{"compound": "bare Ru(0001) slab", "system": "reaction NiCp2 → Ni(C5H5)* + C5H5* (NiCp2 = bis(cyclopentadienyl)nickel) at a full inhibitor layer of aniline (bound by aniline → C6H6N* + ½ H2; 1.9 per nm²), less one molecule per cell,, A = 1.57 nm², P = 10 Pa", "method": "transition-state theory on r2SCAN+rVV10", "remark": "not checked against measurements; a higher saddle may lie on the way; from a constrained structure, not a true saddle; with estimated vibrations", "Arrhenius activation energy of the surface reaction starting from the adsorbed state at 250 °C [eV]": 0.26, "log10(A / s⁻¹) for the reaction from the adsorbed state at 250 °C": 13.7, "lg(k/s⁻¹) for the reaction starting from the adsorbed state, 250 °C": 11.2, "common logarithm of the rate coefficient for the reverse process (per second) at 250 °C": 3.8, "log10 of the reactive sticking coefficient at 250 °C": 0.0}
{"compound": "bare RuO2(110)", "system": "reaction HfCl4 → HfCl3* + Cl* at a full inhibitor layer of aniline (bound by aniline → C6H6N* + H*; 1.7 per nm²), 1.18 nm² cell, gas at 10 Pa", "method": "transition-state theory on optB88-vdW//r2SCAN+rVV10", "remark": "not checked against measurements; an unconfirmed saddle; its electronic state is in doubt; r2SCAN+rVV10's magnetism here may be an artefact; the inhibitors move aside, over an unknown barrier; with estimated vibrations", "Arrhenius activation energy of the surface reaction starting from the adsorbed state at 250 °C [eV]": 0.04, "lg(k/s⁻¹) for the reaction starting from the adsorbed state, 250 °C": 12.7, "common logarithm of the rate coefficient for the reverse process (per second) at 250 °C": 11.1, "log10 of the one-way (forward) rate per site in s⁻¹ at 250 °C, with no reverse reaction": 4.1}
{"compound": "amorphous Al2O3 surface with an OH density of 7.2 nm⁻² and chemisorbed O-Co(C5H5)* formed when cobaltocene reacts at O-H* and releases CpH", "system": "reaction Co(C5H5)* + H2 → CoH* + CpH, 1.11 nm² of surface per supercell", "method": "ωB97M-V//r2SCAN+rVV10", "remark": "not checked against measurements; its electronic state is in doubt; one patch of a glass that a learned potential made; the precursor's own reaction is doubtful; the reference surface isn't in its lowest form; the reference surface relaxed to a lower form; the slab has a lower form; the surface rearranged as it relaxed", "energy of the adsorbed products relative to the separated reactants [eV]": 1.06, "reaction energy to the fully separated products, referenced to the separated reactants [eV]": 0.88, "energy of desorption of the volatile product [eV]": -0.18}
{"compound": "clean (100)-oriented TiN surface", "system": "reaction Ru(cymene)(chd) → Ru(cymene)* + chd* (Ru(cymene)(chd) = (1,3-cyclohexadiene)(p-cymene)ruthenium) at a full inhibitor layer of acetic acid (bound by AcOH → C2H3O2* + ½ H2; 5.6 per nm²), less one molecule per cell,, A = 1.78 nm², P = 10 Pa", "method": "transition-state theory on r2SCAN+rVV10", "remark": "not checked against measurements; from a constrained structure, not a true saddle; the final products' energy is unknown; with estimated vibrations", "log10 of net reaction events per site per second at 150 °C, disregarding competing reactions": -54.0, "log10 of net reaction events per site per second at 250 °C, disregarding competing reactions": -44.1, "log10 of net reaction events per site per second at 350 °C, disregarding competing reactions": -37.4}
{"compound": "amorphous HfO2 slab terminated by 6.7 F per nm²", "system": "reaction F* + HfCl4 → Cl* + HfFCl3 at a full inhibitor layer of aniline (bound by aniline → aniline*; 3.3 per nm²), less one molecule per cell,, A = 1.19 nm², P = 10 Pa", "method": "transition-state theory on optB88-vdW//r2SCAN+rVV10", "remark": "not checked against measurements; one patch of a glass that a learned potential made; the slab has a lower form; with estimated vibrations", "log10 of net reaction events per site per second at 150 °C, disregarding competing reactions": 4.2, "log10 of net reaction events per site per second at 250 °C, disregarding competing reactions": 4.1, "log10 of net reaction events per site per second at 350 °C, disregarding competing reactions": 4.1}
{"compound": "bare cubic TaN(100), distorted", "system": "butanal adsorbed, 1.54 nm² cell", "method": "optB88-vdW//r2SCAN+rVV10", "remark": "not checked against measurements; a bond of the adsorbed molecule is much longer than in the gas; its electronic state is in doubt; the ideal slab's distortion is peculiar to this cell", "ΔE_ads for the molecularly adsorbed state (negative = stable) [eV]": -2.60}
{"compound": "hydroxylated m-ZrO2(-111) surface (4.5 bridging OH/nm²)", "system": "reaction O-H* + Zr(NMe2)4 → O-Zr(NMe2)3* + HNMe2 (Zr(NMe2)4 = tetrakis(dimethylamido)zirconium) at a full inhibitor layer of acetylacetone (enol) (bound by Hacac + OH* → C5H7O2* + H2O; 3.0 per nm²), 1.33 nm² of surface per supercell", "method": "r2SCAN+rVV10", "remark": "the inhibitors move aside, over an unknown barrier", "H–N distance of the forming or breaking bond in the activated complex [Å]": 1.04, "Zr–O distance of the forming or breaking bond in the activated complex [Å]": 2.83, "O–H distance of the forming or breaking bond in the activated complex [Å]": 1.78, "Zr–N distance of the forming or breaking bond in the activated complex [Å]": 2.24}
{"compound": "amorphous SiO2 with 4.1 OH/nm²", "system": "reaction Co(CO)3(NO) → Co(CO)2(NO)* + CO at a full inhibitor layer of (dimethylamino)trimethylsilane (bound by SiMe3(NMe2) + H* → SiC3H9* + C2H7N; 2.8 per nm²), 1.45 nm² of surface per supercell", "method": "r2SCAN+rVV10", "remark": "one patch of a glass that a learned potential made; the slab has a lower form", "net Bader charge of the reacting O atom at the TS [e]": -1.67, "net Bader charge of the reacting Co atom at the TS [e]": 0.80, "net Bader charge of the reacting C atom at the TS [e]": 1.20}
{"compound": "bare W(110) slab", "system": "reaction [C3H5O]* + Hf(NMe2)4 → NMe2* + [C3H5O]Hf(NMe2)3 (Hf(NMe2)4 = tetrakis(dimethylamido)hafnium) at a full inhibitor layer of acetone (bound by acetone → C3H5O* + ½ H2; 4.7 per nm²), 1.48 nm² of surface per supercell", "method": "optB88-vdW//r2SCAN+rVV10", "remark": "not checked against measurements", "E_TS relative to the separated reactants [eV]": 1.08, "ΔE‡ (from the adsorbed state) [eV]": 2.03, "energy of the adsorbed products relative to the separated reactants [eV]": -0.36, "reaction energy to the fully separated products, referenced to the separated reactants [eV]": 0.81}
{"compound": "β-Si3N4(0001) surface terminated with 6.0 Si-H and 6.0 NH groups per nm²", "system": "tetrakis(dimethylamido)hafnium adsorbed, 1.50 nm² of surface per supercell", "method": "r2SCAN+rVV10", "remark": "not checked against measurements", "ΔE_ads for the molecularly adsorbed state (negative = stable) [eV]": -0.84}
{"compound": "a-WO3 with 4.1 OH/nm² (W native oxide model)", "system": "reaction O-[C5H13O2Si]* + HfCl4 → O-HfCl3* + [C5H13O2Si]Cl at a full inhibitor layer of trimethoxy(propyl)silane (bound by Si(nPr)(OMe)3 + H* → SiC5H13O2* + CH4O; 2.0 per nm²), A = 1.46 nm², P = 10 Pa", "method": "transition-state theory on r2SCAN+rVV10", "remark": "not checked against measurements; from a constrained structure, not a true saddle; one patch of a glass that a learned potential made; with estimated vibrations", "log10(A / s⁻¹) for the reaction from the adsorbed state at 250 °C": 13.1, "lg(k/s⁻¹) for the reaction starting from the adsorbed state, 250 °C": -10.5}
{"compound": "bare Cu(111) slab", "system": "reaction Mo(PhEt)2 → Mo(PhEt)* + PhEt* (Mo(PhEt)2 = bis(ethylbenzene)molybdenum), 1.48 nm² of surface per supercell", "method": "rev-vdW-DF2//r2SCAN+rVV10", "remark": "not checked against measurements; a structure isn't fully relaxed", "energy of the adsorbed products relative to the separated reactants [eV]": -1.09}